the reaction N2H4* → NH2NH* + H* on Mo(110) precovered with 7.1 CO per nm² (1.12 nm² cell) was studied in r2SCAN+rVV10//rev-vdW-DF2 (remark: the same calculation in rev-vdW-DF2 missed its lab check on clean surfaces' barriers; any barrier to entering the layer is left out), where its transition-state energy relative to the gas-phase reactant equals -1.35 eV.